Fe₂CoGa (110) in F4̄3m by r2SCAN -> work function φ 4.66 eV
Ti₂NbTe₆ (0001) in P3̄1m by r²SCAN+D4 -> work function φ 4.86 eV
β-ditantalum nitride (202̄1) by r2SCAN -> work function φ 3.64 eV
RuAl₃ (213) in I4/mmm by r2SCAN -> work function φ 4.23 eV
Fe₂CoNi (102) in Pmmm by r2SCAN -> work function φ 4.80 eV
Zr₅Zn₄ (112) in I4/mmm by r2SCAN -> work function φ 3.93 eV
YThB₅ (311̄) in C2/c by r2SCAN -> work function φ 2.63 eV
RuBe₃ (110) in I4/mmm by r2SCAN -> work function φ 4.98 eV
Hf₂CN (100) in Fd3̄m by r2SCAN -> work function φ 2.68 eV
Mg5ZnGa2 in I4/mcm, (112) surface by r2SCAN -> work function φ 3.73 eV
Ta2IrAl3 in P63/mmc, (10-10) surface by PBEsol -> work function φ 4.04 eV
TaOsP in Pnma, (210) surface by r2SCAN -> work function φ 4.54 eV
InPb₂Bi (112̄2) in P6̄m2 by r²SCAN+rVV10 -> work function φ 3.92 eV
Ta₃C₂S₂ (0001) in R3̄m by r²SCAN+rVV10 -> work function φ 6.00 eV
ScCo4In in F-43m, (110) surface by r2SCAN -> work function φ 4.16 eV
ThBi2 in P4/nmm, (111) surface by r²SCAN+rVV10 -> work function φ 4.10 eV
CoSn (202̄1) in P6/mmm by r2SCAN -> work function φ 4.46 eV
YTh2Sn2S3 in I4/mmm, (103) surface by r²SCAN+rVV10 -> work function φ 4.31 eV
LiPtGa in P-3m1, (10-10) surface by PBEsol -> work function φ 2.84 eV
ordered Ta₂.₅Nb₀.₅Re₂ (110) in P4/mmm by r2SCAN -> work function φ 4.69 eV
Cu7Ge2 in P-62m, (30-32) surface by r2SCAN -> work function φ 4.54 eV
Gd₂RhIrB₄ (111̄) in P2₁/m by r²SCAN+rVV10 -> work function φ 3.50 eV
Sc₃GaO (221) in Pm3̄m by PBEsol -> work function φ 3.17 eV
NaTa₃N₅ (023) in Cmcm by r2SCAN -> work function φ 3.39 eV
Sc6Sb2SeBr6 in P-31m, (0001) surface by r2SCAN -> work function φ 3.91 eV
NbO2 in I41/amd, (101) surface by r2SCAN -> work function φ 4.09 eV
NiAs-type PtPb (213̄0) by r2SCAN -> work function φ 4.29 eV
Ta₂WTc (110) in Fm3̄m by r2SCAN -> work function φ 4.66 eV
SrPt₂Ge₂ (101) in P2₁/c by r2SCAN -> work function φ 4.03 eV
CrB₃ (101̄4) in R3̄m, no spin by r2SCAN -> work function φ 5.37 eV
WTc3 in P42/mmc, (112) surface by r2SCAN -> work function φ 4.56 eV
Ta₃V₅N₁₀ (112) in Cmcm by r2SCAN -> work function φ 4.22 eV